First-principles data

Q: What does r2SCAN give for the (100) surface of Mg2Si2As3P (space group C2) (ending in half a plane of As over MgSi)?
A: The filled surface states above valence top is 0.55 eV, the empty surface states below conduction bottom is 0.46 eV and the tensile surface stress averaged over directions is 1.1 N/m.

Task: estimate the r²SCAN with HSE06 band edges result for the Ga vacancy (V(Ga)) in huntite-type NdGa3(BO3)4.
Answer: zero phonon line (electron capture at charge -2) 4.07 eV, relaxation energy (electron capture at charge -2) 1.50 eV, mean phonon energy (electron capture at charge -2) 93 meV, lower bound on the Huang Rhys factor (electron capture at charge -2) 16.1, classical barrier to nonradiative capture (electron capture at charge -2) 1.11 eV and emission peak if radiative (electron capture at charge -2) 2.58 eV

Q: What does r²SCAN+U give for a random alloy of Mo0.75Rh0.25O2 (space group P42/mnm)?
A: The mixing energy is -17.6 meV/atom, the interaction parameter is -0.282 eV per shared site, the net spin moment is 0.42 μB/atom, the density is 6.40 g/cm³ and the volume above Vegard's law is -0.4 %.

Q: What does r²SCAN+U give for the (110) surface of CsMnF4 (space group P4/n) (ending in F over CsMnF2, from the bulk band edges)?
A: The electron affinity is 4.25 eV.

Q: What does r²SCAN+rVV10 with HSE06 band edges give for thulium incorporated on the gallium sublattice in ordered Ga0.5Al0.5Sb (space group R3m, no. 160) (under the most favorable growth conditions for the defect)?
A: The formation energy with Fermi level at valence band top (charge 0) is 2.20 eV and the formation energy with Fermi level at valence band top (charge -1) is 3.91 eV.

Task: estimate the r2SCAN result for Cs3PuO4(OH)2·3H2O(11-1) (space group C2/c, No. 15) (terminated by H over 2 Cs).
Answer: surface energy 0.21 J/m²

Task: estimate the r2SCAN result for La5Sn3(10-10) (space group P63/mcm, No. 193) (terminated by Sn over La).
Answer: moment within spheres of topmost atoms (La) 0.34 μB

Q: What does r2SCAN give for the (001) surface of TiO(SO4) (space group C2/c) (ending in O over 3 O and, on the other side, ending in O over Ti)?
A: The mean surface energy is 0.68 J/m², the filled surface states above valence top is 0.61 eV and the mean tensile surface stress averaged over directions is 0.0 N/m.